Computed values

When NH$_{3}$/InP(110), clean surface (molecular adsorption, coverage 0.68 nm⁻²) is calculated with RPA+rSE@PBEsol//r2SCAN+rVV10 (remark: this method missed its lab check), the adsorption energy, negative when adsorption is favourable is -1.18 eV.
We ran B2GP-PLYP-D3(BJ)//ωB97X-D3(BJ) on the gas-phase dissociation Ga(MeCp)Me2 → GaMe2 + MeCp (remark: not checked against measurements) and found that its energy required to break the bond at T = 0 K is 3.01 eV.
We ran r2SCAN+rVV10 on wurtzite GaN with Gd on 8.33% of the cation sites ((0001) film at +3% biaxial strain, one quasi-random Ga44Gd4N48 cell) and found that its effective coordination number (ECN) of Ga is 4.0, its mean interatomic distance from Ga to its bonded neighbors is 1.980 Å, its effective coordination number (ECN) of Gd is 4.1, its mean interatomic distance from Gd to its bonded neighbors is 2.269 Å, its effective coordination number (ECN) of N is 3.8 and its mean interatomic distance from N to its bonded neighbors is 1.989 Å.
We ran ωB97M-V//ωB97X-D3(BJ) on the gas-phase dissociation GeH3(OtBu) → GeH2(OtBu) + H (remark: not checked against measurements) and found that its energy required to break the bond at T = 0 K is 3.46 eV.
We ran DFT (r2SCAN) on an O atom (bonded to 1 In and 2 Ga at 1.83 to 2.30 Å) in InGaZnO$_{4}$ (amorphous, low density, 5.53 g/cm³) (pristine structure from quench run 6) (remark: such values missed their lab check; a learned potential made the glass) and found that its ¹⁷O quadrupole coupling constant (C_Q) is -4.57 MHz and its electric-field-gradient (EFG) asymmetry η is 0.74.
We ran rev-vdW-DF2 on CH$_{2}$N(CH$_{2}$)CHC(CH$_{2}$)O(a) → CH$_{2}$NCHC(CH$_{2}$)O(a) + CH$_{2}$(a) on the copper (111) surface and found that its N-C bond length in the transition state (breaking bond) is 2.21 Å, its magnitude of the TS imaginary frequency with the slab atoms held fixed is 211 cm⁻¹, its net charge on the adsorbate at the saddle point (Bader partitioning) is -1.18 e and its ZPE correction to E$_{a}$,fwd is -0.19 eV.
When the aqueous conversion of [Cu(NO2)(H2O)5]⁺ (octahedral, doublet, ligand bound by 1 N) to [Cu(NO2)(H2O)3]⁺ (square planar, doublet, ligand bound by 1 N) (balanced by liquid water; ligand, in any protonation state: nitrite) is calculated with PBE0-D3(BJ)/SMD//B3LYP-D4 with no outer waters (remark: not checked against measurements), the standard-state Gibbs free energy change (25 °C) is 9.8 kJ mol⁻¹.
We ran rev-vdW-DF2 on the band of the antisymmetric deformation of SiH3 bonded to O (2 modes per cell) at the reacting site after the step O-H* + SiH3(NiPr2) → O-SiH3* + HNiPr2 on a-SiO$_{2}$ surface at a coverage of 4.1 OH/nm² (supercell cross-section 1.5 nm²) (remark: not checked against measurements; one small patch, and a learned potential made the glass; the product may have lower forms) and found that its out-of-plane IR intensity per cell is 55 km/mol.
When F in place of one Ti atom 0.2 Å below the Si/Ti-terminated Ti5Si3(0001) surface (F relaxes off the site) is calculated with BEEF-vdW on rescaled rev-vdW-DF2 geometries (remark: the same calculation in rev-vdW-DF2 missed its lab check on pure metals), the F_Ti defect formation energy with chemical potentials fixed by gas-phase HF minus ½ H$_{2}$ for F and the elemental solid for Ti is -0.52 eV and the impurity segregation energy, E(this site) − E(same site type 5.1 Å deep) is -2.22 eV.
We ran harmonic transition-state theory on r2SCAN+rVV10//rev-vdW-DF2 on the reaction Hf(NH2)Cl2* → Hf(NH2)Cl* + Cl* on Hf/N-terminated HfN(100) (remark: the same calculation in rev-vdW-DF2 missed its lab check on barriers) and found that its log10(k$_{f}$/s⁻¹) at 200 °C is 8.7, its log10(k$_{f}$/s⁻¹) at 300 °C is 9.4 and its log10(k$_{f}$/s⁻¹) at 400 °C is 9.8.
When As-doped Si$_{3}$Ge (P-4m2, 2.08% of Ge sites substituted, 2.5×10²⁰ cm⁻³) (ordered alloy supercell, periodic charge-neutral doping, pristine r2SCAN lattice constants, SOC not included) is calculated with DFT (r2SCAN) (remark: not checked against measurements), the Fermi energy referenced to the CBM (RBA, dopant-free host, same electron density) is 0.253 eV and the electronic density of states at E$_{F}$ from the undoped band structure, rigidly filled with the same number of conduction electrons is 2.5e+21 per eV per cm³.
When an O atom (bonded to 4 In; 3.11 Å from the defect) at an O vacancy holding one H (charge +1; as H on metal; the missing O was bonded to 4 In; nearest metals In at 2.1 Å, In at 2.2 Å, In at 2.3 Å, In at 2.6 Å and In at 3.5 Å) in amorphous In-Ga-Zn oxide (In:Ga:Zn = 10:1:1) is calculated with HSE06 on r2SCAN geometries (remark: such values missed their lab check; a learned potential made the glass), the ¹⁷O quadrupole coupling constant (C_Q) is -2.57 MHz.
When the aqueous cleavage of the Ge-Ge bond of GeH(GeH3)(OH)-GeH3 (a cluster model of germanium) by water (3 further explicit waters, in pure water, direct path with no adduct) is calculated with ωB97M-V/C-PCM//B3LYP-D4 (remark: this method missed its lab check; in ωB97M-V/SMD it lies below a neighboring minimum, so is no barrier from that side), the TS2 free energy referenced to the free reactants (H-transfer step, T = 25 °C) is 130.8 kJ mol⁻¹.
When V$_{N}$-Ti$_{Si}$ in beta-Si$_{3}$N$_{4}$ (charge 0, spin 1/2, on the N site with 3 Si at a mean 1.73 Å, about Cs symmetry, nucleus: Ti with 4 N at 1.91 to 2.75 Å, part of the defect and with the most spin) is calculated with r2SCAN on HSE06 geometries, the Voronoi spin population of the atom is 0.568 electrons.
We ran DFT-PBEsol on anatase TiO2 with 2 Ga for Ti and 1 O vacancy in 8 formula units (lowest arrangement found, stress-free, space group C2/m, the ideal anatase cell's axes a ≤ b, single domain at 0 K and fixed strain) (remark: the same calculation in r2SCAN+rVV10 missed its lab check; the anatase cell is probably only metastable) and found that its average static dielectric constant is 26.5, its ε$_{a}$(0) is 24.1, its static permittivity ε$_{b}$ is 37.1 and its c-axis static dielectric constant is 18.5.
When the Si$_{Zr}$ defect in baddeleyite (ZrO$_{2}$) (total magnetic moment 0 μB for q = 0 and 1 μB for q = -1, metastable configuration at q = 0) is calculated with DD-r2SCAN, the offset ΔQ of the potential energy curve minima for charge states 0 and -1 is 5.67 amu^½ Å and the maximum atomic displacement between charge states 0 and -1 is 0.56 Å.
When the reaction Mo(N(CH3)2)2* → Mo(N(CH3)2)* + N(CH3)2* on Si-terminated Mo3Si(110) is calculated with RPBE//rev-vdW-DF2 (remark: this method puts whole depositions too far uphill), the reaction energy with each species adsorbed separately is 0.28 eV.
We ran RPBE//rev-vdW-DF2 on the surface reaction COH(a) → OH(a) + C(a) over Al-terminated CuAl$_{2}$(001) (θ phase) (remark: not checked against measurements) and found that its reaction energy with each species adsorbed separately is -1.45 eV.
When an O atom (bonded to 2 Ga and 1 Zn; 3.13 Å from the defect) at an O vacancy (charge +2; the missing O was bonded to 3 Ga; nearest metals Ga at 2.0 Å, Ga at 2.2 Å, Ga at 2.4 Å, Zn at 3.1 Å and Ga at 3.1 Å) in amorphous Ga-Zn mixed oxide with a molar Ga-to-Zn ratio of 2:1 is calculated with LAK on r2SCAN geometries (remark: such values missed their lab check; a learned potential made the glass), the ¹⁷O quadrupole coupling constant (C_Q) is 4.35 MHz.
When a regular O atom near the interface of amorphous SiO2 on amorphous InGaZnO4 (model 2) (3.4 Å into the amorphous InGaZnO4 from interface 2, total charge +1, reaction: O-H → H on another O, sought towards the channel's middle) is calculated with HISS (remark: one path at one site in one model; an end point may not be fully relaxed; the products have a lower arrangement; not checked against measurements), the reverse barrier is 1.12 eV and the ΔE = E$_{final}$ − E$_{initial}$ is -0.56 eV.
When gaseous Mo(O)EtCl (name: chloro(ethyl)oxomolybdenum) is calculated with B2GP-PLYP-D3(BJ)//ωB97X-D3(BJ) (remark: not checked against measurements; a ground state's spin is unsure), the first vertical ionization energy is 7.53 eV, the IE_ad is 7.40 eV, the vertical electron affinity EA_v is 0.44 eV and the adiabatic electron affinity (anion optimises to a rearranged structure) is 2.38 eV.
When As on Al's site in α-Al2O3 (R-3c) (charge -3, spin 1/2, about C1 symmetry, nucleus: O with 4 Al at 1.82 to 2.02 Å, 2.82 Å from the atom with the most spin) is calculated with DD-PBE0 on HSE06 geometries (remark: this charge is never the stable one), the a$_{iso}$(¹⁷O) is -29.9 MHz, the ¹⁷O axial hyperfine parameter b with A∥ = a + 2b is -5.08 MHz, the C$_{Q}$(¹⁷O) is 3.00 MHz and the Voronoi spin population of the atom is 0.037 electrons.
We ran r2SCAN+rVV10 on monoclinic (P21/c) Hf0.5Zr0.5O2 with Ga on 9.38% of the cation sites and V on 9.38% of the cation sites (stress-free, one quasi-random Hf13Zr13Ga3V3O64 cell) (remark: not checked against measurements) and found that its min(a$_{pc}$, b$_{pc}$, c$_{pc}$) is 5.080 Å, its length of the middle pseudocubic axis is 5.082 Å and its long-axis lattice parameter of the pseudocubic cell is 5.344 Å.
When interstitial Ir in wurtzite GaN (P63mc) (net spin 1 μB at charge 0 and 0 μB at charge -1) is calculated with DFT (r2SCAN), the offset ΔQ of the potential energy curve minima for charge states 0 and -1 is 1.34 amu^½ Å and the maximum atomic displacement between charge states 0 and -1 is 0.13 Å.
We ran BEEF-vdW on rescaled rev-vdW-DF2 geometries on one germanium atom incorporated on the ruthenium sublattice of RuAl at 2.1 Å below the Al/Ru-terminated (110) face (remark: the same calculation in rev-vdW-DF2 missed its lab check on pure metals) and found that its substitution energy of Ge for Ru relative to bulk Ge and bulk Ru is 0.64 eV and its impurity segregation energy, E(this site) − E(same site type 4.2 Å deep) is -0.46 eV.
When a surface Hf atom (bonded to 6 O, and to O of the adsorbate; 3.2 Å below the adsorbate-free surface's top heavy atom) beside intact adsorbed acetylacetone (enol) on amorphous HfO2 with 6.7 OH per nm² (coverage 0.84 per nm²) is calculated with PBEsol ΔSCF on r2SCAN+rVV10 geometries (remark: its lab check passed, but had no case like this; one small patch, and a learned potential made the glass; less sure for a transition metal in a compound), the Hf 4f7/2 BE shift from the substrate signal is 0.30 eV.
We ran harmonic transition-state theory on RPBE//rev-vdW-DF2 on the dissociation step *CCCHCHCC → *CCHCHCC + *C on the (321) facet of Mo and found that its log10(k$_{f}$/s⁻¹) at 200 °C is 0.2, its log10(k$_{f}$/s⁻¹) at 300 °C is 2.4, its log10(k$_{f}$/s⁻¹) at 400 °C is 4.0 and its log10 k$_{b}$ (s⁻¹ per site, unit coverages) at 300 °C is 1.7.
We ran ωB97X-D3(BJ) on gaseous CoCl2(PMe3)⁻ (triplet, anion of: dichloro(trimethylphosphine)cobalt) and found that its ZPE correction is 3.168 eV.
We ran DFT (r2SCAN) on the Ti$_{Si}$ defect in c-Si (energetically preferred configuration in each charge state) and found that its relaxation volume in charge state -1 with the Fermi level at the valence band maximum is 8.9 Å^3, its relaxation volume at charge -1, Fermi level at the bottom of the conduction band is 11.7 Å^3, its biaxial strain coefficient of the defect formation energy ((001) plane, tensile positive), lowest value over all orientations, charge state -1, Fermi energy at the valence-band edge is -87 meV/%, its maximum dE_f/dε over defect orientations for biaxial tensile strain in the (001) plane, q = -1, E$_{F}$ at the VBM is -30 meV/%, its strain derivative of the defect formation energy for uniaxial stress along [110] (tensile strain positive), charge state -1, E$_{F}$ at the VBM, minimum over defect orientations is -41 meV/% and its max ∂E$_{form}$/∂ε for [110] uniaxial stress, tension positive, maximum taken over orientations, charge state q = -1, ε$_{F}$ = VBM is -14 meV/%.
When gaseous Ge(iPr)Cl3⁺ (doublet, cation of: trichloro(isopropyl)germane) is calculated with ωB97X-D3(BJ), the ZPE correction is 2.623 eV.
We ran RPBE//r2SCAN+rVV10 on the reaction H* + H* → H2(g) (recombinative desorption) at neighbouring atoms of two dimers in one row (Si-H and Si-H) on otherwise adsorbate-free Si$_{0.75}$Ge$_{0.25}$(001) 2×1 surface, epitaxially strained to Si (−1.0%) (periodic surface cell, 2.36 nm²) (remark: r2SCAN+rVV10 missed its lab check on barriers; one random arrangement of the alloy) and found that its activation barrier is 1.76 eV and its E$_{a}$,rev (from adsorbed products) is 0.38 eV.
We ran ωB97M-V/SMD//B3LYP-D4 with 12 explicit outer waters on the aqueous equilibrium [HfF5(H2O)2]⁻ + F⁻ ⇌ [HfF6]²⁻ + 2 H2O (remark: this method missed its lab check; the method's mean absolute error on like measurements is 1.8 log units) and found that its binding constant expressed as log10 K at 25 °C is 2.1 and its ΔG° of reaction at 25 °C is -11.8 kJ mol⁻¹.